Crystal  Symmetry  System  Theory  Remark  Result
Na2Ga2GeS6  Fdd2, #43  Pb incorporated on the Ge sublattice (Pb_Ge), site fraction 1/4  PBEsol+D3(BJ)  doubtful: it includes the strain energy of another functional's geometry  substitution energy 1.43 eV
Ba4GeTeI2  P2/m, #10  Si incorporated on the Ge sublattice (Si_Ge), site fraction 1/4  DFT-HSE06  doubtful: it includes the strain energy of another functional's geometry  substitution energy 0.55 eV
Rh5Sn7  I4mm  neutral Rh vacancy (10-fold site), 36-atom cell  rev-vdW-DF2  -  density of states within about 0.4 eV of the Fermi level 0.439 states/eV per atom
CdI2-type vanadium dibromide  -  -  r2SCAN+D3(BJ)  not the ground state  net magnetic moment 1.00 μB per atom
Hf2Sb (001)  I4/mmm, #139  14.2 Å thick film  DFT-r2SCAN  -  work function 4.14 eV
CsCu4S3  P4/mmm, #123  Cl incorporated on the S sublattice (Cl_S) (8-fold site), doped with 8.33% chlorine  DFT-r2SCAN  -  lattice constant a 3.966 Å; lattice constant c 9.846 Å; mean distance from the doped site to its 8 nearest neighbours 2.820 Å; change in volume per atom 2.659 %
Ba2AuCuAs2 (11-20)  P-6m2, #187  6.6 Å thick film  DFT-r2SCAN  -  ionization potential 3.49 eV
FeCo5  P-62m  (10-10) surface, 14.8 Å film  DFT-r2SCAN  -  work function 4.43 eV
CdI2-type titanium(IV) telluride  -  -  BEEF-vdW  -  density of states within about 0.4 eV of the Fermi level 0.557 states/eV per atom
TaRu3Co2Al4  Amm2, #38  -  PET-OMat-S (machine-learned potential)  -  formation energy -0.61 eV per atom
Ag2Al3  P-3m1, #164  -  DFT-r2SCAN  -  volume 17.7 Å³ per atom
LiNbO3-type zinc metagermanate  R3c, #161  In incorporated on the Zn sublattice (In_Zn), site fraction 1/8  DFT-r2SCAN  -  computed widest gap near the Fermi level 2.059 eV; computed gap between filled and empty levels 0.000 eV